{"formula": "Ni₃PtGeSi₃", "sg": "Pm", "case": "pressurized to 9 GPa", "xc": "DFT (r2SCAN)", "density of states within about 0.2 eV of the Fermi level [states/eV per atom]": 0.264}
{"formula": "Ni₂SrGe₂", "sg": "I4/mmm", "xc": "DFT-PBEsol", "density of states within about 0.2 eV of the Fermi level [states/eV per atom]": 0.634}
{"formula": "Hg₂La", "sg": "P6/mmm", "case": "biaxially strained by -2% in the (0001) plane", "xc": "revPBE", "density of states within about 0.2 eV of the Fermi level [states/eV per atom]": 0.840, "mean Fermi velocity [10⁵ m/s]": 4.499}
{"formula": "CoTiLa₂S₆", "sg": "Fm3̄m", "xc": "DFT-PBEsol", "density of states within about 0.2 eV of the Fermi level [states/eV per atom]": 0.274, "spin polarisation near the Fermi level [%]": 28.83, "largest spin moment on one atom [μB]": 0.528}